{"formula": "SiO2", "sg": "I-42d", "case": "+1% uniaxial strain along [110]", "xc": "r2SCAN+D3(BJ)", "E_strain [meV per atom]": 0.228, "σ (uniaxial, tension positive) [GPa]": 0.500}
{"formula": "RhLiS₂", "sg": "P3̄m1", "case": "strained +3% in shear between [0001] and [11̄00]", "xc": "r2SCAN", "E_strain [meV per atom]": 1.404, "τ_shear [GPa]": 0.947}
{"formula": "Au₂InSb", "sg": "R3̄m", "case": "uniaxial strain ε = +2.4% along [11̄00]", "xc": "optB86b-vdW", "remark": "doubtful", "E_strain [meV per atom]": 0.626}
{"formula": "Zn₃MgS₃Se", "sg": "Amm2", "case": "-3% (001) biaxial strain", "xc": "PBEsol", "E_strain [meV per atom]": 9.483, "direction-averaged in-plane stress σ_ip (positive for tension) [GPa]": -2.496}
{"formula": "InSbS₃", "sg": "C2/m", "case": "+0.5% (100) biaxial strain", "xc": "rVV10", "E_strain [meV per atom]": 0.364, "direction-averaged in-plane stress σ_ip (positive for tension) [GPa]": 0.458}
{"formula": "ScLiK₂I₂Br₄", "sg": "I4/m", "case": "+0.75% (110) biaxial strain", "xc": "PBEsol", "E_strain [meV per atom]": 0.371, "direction-averaged in-plane stress σ_ip (positive for tension) [GPa]": 0.253}
{"formula": "geikielite (magnesium metatitanate)", "sg": "R3̄", "case": "uniaxial strain ε = -3% along [0001]", "xc": "r2SCAN", "E_strain [meV per atom]": 7.628, "σ (uniaxial, tension positive) [GPa]": -7.620}
{"formula": "lithium hydroselenide", "sg": "Cc", "case": "uniaxial strain ε = +0.8% along [001]", "xc": "PET-OMat-S (machine-learned potential)", "E_strain [meV per atom]": 0.089, "σ (uniaxial, tension positive) [GPa]": 0.193}
{"formula": "Al₃PAsSb", "sg": "P3m1", "case": "+0.8% (112̄0) biaxial strain", "xc": "r2SCAN", "E_strain [meV per atom]": 1.456, "direction-averaged in-plane stress σ_ip (positive for tension) [GPa]": 1.205}
{"formula": "AgNi₄Zr", "sg": "F4̄3m", "case": "+2.4% biaxial strain in (001), no Poisson relaxation", "xc": "EAM (force field)", "E_strain [meV per atom]": 15.26, "direction-averaged in-plane stress σ_ip (positive for tension) [GPa]": 7.208}
{"formula": "BiSAt", "sg": "P2₁/m", "case": "uniaxial strain ε = +3% along [100]", "xc": "BEEF-vdW", "E_strain [meV per atom]": 0.524, "σ (uniaxial, tension positive) [GPa]": 0.140}
{"formula": "ZnHg₃MgTe₅", "sg": "R3m", "case": "uniaxial strain ε = +2.4% along [112̄0]", "xc": "PBEsol", "E_strain [meV per atom]": 2.249, "σ (uniaxial, tension positive) [GPa]": 0.921}
{"formula": "SnSi₇", "sg": "Cm", "case": "+1.6% biaxial strain in (001), no Poisson relaxation", "xc": "PET-OMat-S (machine-learned potential)", "E_strain [meV per atom]": 6.379, "direction-averaged in-plane stress σ_ip (positive for tension) [GPa]": 2.822}
{"formula": "CdZnHgSe₃", "sg": "Cc", "case": "uniaxial strain ε = -2% along [010]", "xc": "PBEsol", "E_strain [meV per atom]": 1.769, "σ (uniaxial, tension positive) [GPa]": -1.079}
{"formula": "Zn₃CdSe₂Te₂", "sg": "Cm", "case": "+2.4% (001) biaxial strain", "xc": "Stillinger-Weber (force field)", "E_strain [meV per atom]": 9.528, "direction-averaged in-plane stress σ_ip (positive for tension) [GPa]": 2.321}
{"formula": "Zn₂Ag₄Si₂Se₃S₅", "sg": "P1", "case": "uniaxial strain ε = +1.5% along [100]", "xc": "PBEsol", "E_strain [meV per atom]": 1.319, "σ (uniaxial, tension positive) [GPa]": 1.327}
{"formula": "RbMgAgTe2", "sg": "I-4m2", "case": "+1% uniaxial strain along [001], other dimensions held", "xc": "PBEsol", "E_strain [meV per atom]": 0.335, "σ (uniaxial, tension positive) [GPa]": 0.344}
{"formula": "Cu₂Mg₂Ba", "sg": "I4/mmm", "case": "uniaxial strain ε = -1.5% along [001]", "xc": "LDA", "remark": "doubtful", "E_strain [meV per atom]": 0.642}
{"formula": "AlInPAs", "sg": "R3m", "case": "+0.5% (0001) biaxial strain", "xc": "MS2", "E_strain [meV per atom]": 0.589, "direction-averaged in-plane stress σ_ip (positive for tension) [GPa]": 0.780}
{"formula": "hafnium(IV) selenide", "sg": "R3̄m", "case": "+3% (0001) biaxial strain", "xc": "rev-vdW-DF2", "E_strain [meV per atom]": 17.77, "direction-averaged in-plane stress σ_ip (positive for tension) [GPa]": 3.535}
{"formula": "K₄IBrCl₂F₄", "sg": "Amm2", "case": "-3% (001) biaxial strain", "xc": "PBEsol", "E_strain [meV per atom]": 3.788, "direction-averaged in-plane stress σ_ip (positive for tension) [GPa]": -0.767}
{"formula": "Pb₅Sn₃O₁₂", "sg": "P1", "case": "-0.5% (001) biaxial strain", "xc": "r2SCAN", "E_strain [meV per atom]": 0.440, "direction-averaged in-plane stress σ_ip (positive for tension) [GPa]": -0.856}
{"formula": "4H-zinc(II) sulfide", "sg": "P6₃mc", "case": "uniaxial strain ε = +0.5% along [0001]", "xc": "r2SCAN", "E_strain [meV per atom]": 0.133, "σ (uniaxial, tension positive) [GPa]": 0.611}
{"formula": "lithia", "sg": "P4₂/mnm", "case": "-2.4% (110) biaxial strain", "xc": "PET-OMat-S (machine-learned potential)", "E_strain [meV per atom]": 7.205, "direction-averaged in-plane stress σ_ip (positive for tension) [GPa]": -5.252}